Simulation summary

Task: estimate the r²SCAN+rVV10 result for As3Te2 [R-3m].
Answer: net magnetic moment μ 0.00 μB per atom